With a collision-limit estimate on PBE0-D3(BJ), we obtain for the gas-phase reaction Zr(GeH3)Cl3 → ZrCl3 + GeH3 (remark: not checked against measurements) a log10(k∞,max/s⁻¹) at 200 °C of -6.7, a log10(k∞,max/s⁻¹) at 300 °C of -2.4 and a log10(k∞,max/s⁻¹) at 400 °C of 0.6.
With r2SCAN meta-GGA, we obtain for an In atom (neighbours O at 2.09, 2.14, 2.19, 2.22, 2.36 and 2.52 Å; nearest metal Ga at 3.25 Å) in InGaZnO4 (amorphous, quench rate = 3 K/ps) (defect-free, quenched sample 4) (remark: not checked against measurements; a learned potential made the glass) an initial-state In 1s core-level binding energy shift relative to the In average in the defect-free film of 0.19 eV.
Calculations on the reaction HN(CH3)2* → N(CH3)2* + H* on Mo(110) with rev-vdW-DF2 (remark: this method missed its lab check) yield a forward barrier Ea,fwd, referenced to the adsorbed reactant of 0.83 eV and an apparent activation barrier, referenced to the gas-phase reactant of -0.48 eV.
Calculations on the reaction O-H* + Ru(tmm)(CO)3 → O-Ru(CO)3(tmm·H)* (Ru(tmm)(CO)3 = tricarbonyl(trimethylenemethane)ruthenium) at a full inhibitor layer of benzoic acid (bound by PhCOOH + OH* → C7H5O2* + H2O; 0.7 per nm²) on methylated amorphous SiO2 (a model of SiOCH), with 2.8 Si-CH3 and 1.4 OH per nm² (1.45 nm² cell, gas at 10 Pa) with transition-state theory on r2SCAN+rVV10 (remark: not checked against measurements; one patch of a glass that a learned potential made; the slab may have a lower form; with estimated vibrations) yield a log10 of the pre-exponential factor for the reaction from the adsorbed state in s⁻¹ at 250 °C of 13.1 and a decadic logarithm of the rate coefficient in s⁻¹ for reaction out of the adsorbed state at 250 °C of -4.7.